zinc-blende SiGe, nickel interstitial, an ordered alloy, charge 0, atom: Ge with 4 Si at 2.39 to 2.46 Å and 1 Ni at 2.44 Å, 2.4 Å from the defect / r²SCAN ΔSCF (remark: such values missed their lab check; one k-point can split like atoms by about 0.3 eV) / ΔEB(Ge 2p) relative to the perfect crystal: -0.03 eV / initial-state contribution to the Ge 2p core-level shift relative to the perfect crystal: 0.01 eV / core-hole screening component of the germanium 2p XPS chemical shift vs. the defect-free crystal: -0.04 eV
gas-phase reaction e + GeH(OH) → OH⁺ + GeH + 2e / B2GP-PLYP-D3(BJ)//ωB97X-D3(BJ) (remark: not checked against measurements) / thermochemical threshold at 0 K: 17.21 eV
gaseous Fe(hfac)3, hfac: hexafluoroacetylacetonato / ωB97M-V//PBE0-D3(BJ) (remark: a ground state's spin is unsure) / energy of the doublet relative to the sextet: 36.7 kJ/mol / energy of the quartet relative to the sextet: 66.6 kJ/mol
CaSi (calcium monosilicide) (space group No. 63), off-center Cl on the Si site / r2SCAN (remark: not checked against measurements) / E_f − E_f,min for Cl sites, Ca-rich limit bounded by zero native defect formation energy: 0.00 eV / E_f − E_f,min for Cl sites, Si-rich limit bounded by zero native defect formation energy: 0.77 eV / E_f − E_f,min for Cl sites at mid-range chemical potentials: 0.00 eV